Calculated properties

* Rh_3 on single-layer MoSe2, lowest-energy structure found, unreacted with the surface: r2SCAN+rVV10 (remark: this method missed its lab check; rests on an intact structure that is metastable against reacting with the surface) cluster binding energy per atom vs. separated adatoms on the surface (positive = bound) 0.46 eV, E_detach (one atom to an isolated adatom) 0.84 eV, energy per atom above the bulk-metal reference 2.64 eV, average energy per atom needed to remove all atoms of the cluster from the surface to vacuum as free atoms 3.14 eV
* elementary step Mo(CH3NCH2)* + * → Mo* + CH3NCH2* on Mo(110): optB88-vdW//rev-vdW-DF2 (remark: this method puts whole depositions too far uphill) reaction energy at infinite separation of the adsorbed species -0.18 eV
* monoclinic ZrO2(-111), hydroxylated (4.5 bridging OH per nm²), reaction Hf(MeCp)2Me(OMe) → Hf(MeCp)2(OMe)* + Me* (Hf(MeCp)2Me(OMe) = methoxo(methyl)bis(methylcyclopentadienyl)hafnium), 1.33 nm² surface unit cell: rev-vdW-DF2//r2SCAN+rVV10 (remark: r2SCAN+rVV10 missed its lab check on barriers) transition-state energy referenced to the reactants at infinite separation -0.19 eV
* GaN, Na on the Ga site (Na_Ga), charge 0, spin 1, about Cs symmetry, nucleus: Ga with 4 N at 1.93 to 1.94 Å, 1.94 Å from the atom with the most spin, mean of 2 alike, the higher in isotropic coupling's size of 2 such: r2SCAN on HSE06 geometries e²qQ/h for ⁶⁹Ga 12.4 MHz, site spin magnetisation (Voronoi-cell integration) -0.007 electrons
* non-crystalline Ga2O3, O atom (bonded to 3 Ga; 3.80 Å from the defect) at interstitial H (charge -1; as a hydroxyl; nearest metals Ga at 2.4 Å, Ga at 2.5 Å, Ga at 2.5 Å, Ga at 2.6 Å and Ga at 2.9 Å): r2SCAN (remark: such values missed their lab check; a learned potential made the glass; metals trap two of the electrons, and in HSE06 such forms are almost never as stable as charge +1) nuclear quadrupole coupling constant C_Q of ¹⁷O 5.40 MHz, electric field gradient asymmetry parameter 0.55
* antipolar orthorhombic (Pbca) ZrO2 with La on 12.5% of the cation sites and compensating vacancies on 3.12% of the O sites, with the dopants filling adjacent cation planes in turn, normal to the polar phase's c axis, fully relaxed Zr28La4O62 supercell: r2SCAN+rVV10 (remark: the antipolar phase is strongly distorted) cell volume divided by the number of cation sites 34.93 Å^3
* solid Si3NH9 (SMILES [SiH3]N([SiH3])[SiH3]), molecular crystal, sp. gr. P-1, Z(primitive) = 2: rev-vdW-DF2 (remark: this method missed its lab check on differences between like compounds; melting and decomposition are ignored; this functional's sublimation energies depend on the pseudopotentials) decimal logarithm of the saturated vapour pressure in Pa at -100 °C -1.7, decimal logarithm of the saturated vapour pressure in Pa at -50 °C 2.1, decimal logarithm of the saturated vapour pressure in Pa at 0 °C 4.5, decimal logarithm of the saturated vapour pressure in Pa at 25 °C 5.3, solid–vapour equilibrium temperature at 1 Torr 223 K
* interstitially incorporated La in amorphous ZrO2, EF = (E_VBM + E_CBM)/2: r2SCAN+rVV10 on r2SCAN geometries (remark: not checked against measurements; a learned potential made the glass) lowest-energy charge state 3 e
* N on O's site in amorphous In-Ga oxide (In:Ga = 1:2), mean over 3 sites with 1 In + 2 Ga around the replaced O: HSE06 (remark: a learned potential made the glass; not checked against measurements, and a related check on crystals missed; the RPA puts such levels lower in energy) Ec − ε(+/-) 0.93 eV
* monoclinic HfO2 [P21/c, No. 14], C–C complex (C_O–C_O), charge +1, spin 1/2, on the O site with 3 Hf at a mean 2.08 Å and the O site with 3 Hf at a mean 2.08 Å, about C1 symmetry, nucleus: O with 4 Hf at 2.13 to 2.30 Å, 2.73 Å from the atom with the most spin: r2SCAN on HSE06 geometries electric quadrupole interaction constant eQV_zz/h of O-17 -0.91 MHz, site spin magnetisation (Voronoi-cell integration) 0.017 electrons
* diamond-cubic Ge [Fd-3m], Y on Ge's site, charge -1, Y relaxed off the site: r2SCAN (remark: rough, as an atom is too loosely held to be harmonic) on-site force constant of Y along the softest direction 4.2 eV/Å², on-site force constant of Y along the intermediate principal axis 4.2 eV/Å², maximum principal value of the onsite force-constant tensor Φii of the yttrium atom 10.2 eV/Å²
* Ta3Be2 [P4/mbm, No. 127]: r2SCAN (remark: not checked against measurements) G/A (ballistic) across (001) 0.947 ×10¹⁵ S/m², G/A (ballistic) across (100) 0.701 ×10¹⁵ S/m², G/A (ballistic) across (110) 0.664 ×10¹⁵ S/m², G/A (ballistic) across (101) 0.915 ×10¹⁵ S/m², G/A (ballistic) across (111) 0.881 ×10¹⁵ S/m², orientation-averaged ballistic conductance per unit area 0.789 ×10¹⁵ S/m²
* one Mo atom on free-standing pristine monolayer h-BN, at 2% biaxial tension: HSE06+rVV10 on r2SCAN+rVV10 geometries (remark: the same calculation in r2SCAN+rVV10 missed its lab check) binding energy at the global-minimum site with respect to the free atom, positive if bound 0.24 eV, penetration transition-state energy vs. free atom 5.48 eV
* otherwise hydrogen-covered silicon (001)-(2×1) surface, reaction AsH3(g) → AsH2* + H* (dissociative adsorption) at neighbouring atoms of two dimers in one row (bare Si and bare Si), surface cell area 2.36 nm²: rev-vdW-DF2//r2SCAN+rVV10 (remark: not checked against measurements) adsorption energy before reaction (negative if bound) -0.76 eV, reaction energy relative to the separated reactants -2.69 eV
* Ru adatom on a free-standing 1H-TaS2 monolayer containing a single top-layer S vacancy, binding site reached from above the sheet: rev-vdW-DF2 Bader charge on the Ru atom -0.47 e, site-projected moment of Ru (Hirshfeld scheme) 0.00 Bohr magnetons, net spin moment 0 Bohr magnetons, minimum Ru–Ta distance 2.47 angstrom
* gas-phase reaction MoOF4 + Si(OCH3)(OSiH3)3 → MoO(OSi(OSiH3)3)F3 + CH3F, second reactant: a molecular model of a methoxy group; surface modeled: silica: ωB97X-D3(BJ) singlet TS entropy relative to isolated reactants (T = 298 K, p = 1 bar) -198.9 J/(mol K), change in zero-point energy on going from the free reactants to the singlet transition state -2.3 kJ mol⁻¹
* fluorite CaF2, Cu in an interstitial position (Cu_i): r2SCAN (remark: this charge state isn't settled) nearest-neighbour Cu–F distance, charge state +2 1.98 angstrom, nearest-neighbour Cu–F distance, charge state +1 2.28 angstrom
* one bismuth atom on an unsupported 1T-phase SnS2 monolayer with one sulfur vacancy on the upper side, landing site for approach from below: r2SCAN+rVV10 (remark: this method missed its lab check) height above the mid-plane of the sheet -2.95 angstrom
* InGaZnO4 [P2/m, No. 10], vacancy–Li complex (V_In–Li_Zn), cations ordered, In site, first shell of 6 O with mean distance 2.19 Å, m_tot = 2 μB at q = -2 and 1 μB at q = -3: DD-r2SCAN (remark: one charge is never the lowest (negative U); the pair isn't bound at some charges; such barriers missed their lab check, and real ones can be far lower) classical electron capture barrier at charge -2 from the configuration coordinate diagram 0.08 eV, Marcus activation energy for electron capture by the defect in charge state -2 0.10 eV, Marcus activation energy for hole capture by the defect in charge state -3 0.16 eV
* gas-phase dissociative ionization e⁻ + Ru(allyl)I(CO) → Ru(allyl)I + CO⁺ + 2 e⁻: ωB97M-V//ωB97X-D3(BJ) (remark: not checked against measurements) thermochemical threshold Eth(0 K) 16.01 eV
* H⁻ formation from gaseous AsH(NH2) by electron-induced ion-pair dissociation, leaving As(NH2)⁺: r2SCAN-D4//ωB97X-D3(BJ) (remark: not checked against measurements) thermochemical threshold Eth(0 K) 9.79 eV
* amorphous In-Ga-Zn-O (In:Ga:Zn = 2:1:2), O atom (bonded to 2 In and 2 Zn at 1.92 to 2.26 Å), pristine, quenched model 2: LAK on r2SCAN geometries (remark: such values missed their lab check; a learned potential made the glass) nuclear quadrupole coupling constant C_Q of ¹⁷O 1.04 MHz
* the gas-phase reaction InEt3 → InEt2 + Et: PBE0-D3(BJ) d(In-C) to the leaving ligand in the reactant 2.179 angstrom, total Mayer-Wiberg bond order to the leaving ligand 0.83, inverse compliance constant of the breaking bond 174 N/m, total Bader charge of the departing ligand in the reactant complex -0.40 e, non-ZPE-corrected dissociation energy to fragments in their unrelaxed geometries 276 kJ mol⁻¹
* outward diffusion of H at the Rh(111) surface, the most weakly bound atom of an adsorbed layer of 14.2 H atoms/nm² (8 per cell), with the others left on the surface, from its most stable site 2.15 to 4.3 Å deep to that up to 2.15 Å deep: rev-vdW-DF2 (remark: not checked against measurements) zero-point-exclusive overall barrier height 0.42 eV, ZPE correction to the activation energy 0.09 eV, kinetic prefactor (300 °C) 6e+12 s⁻¹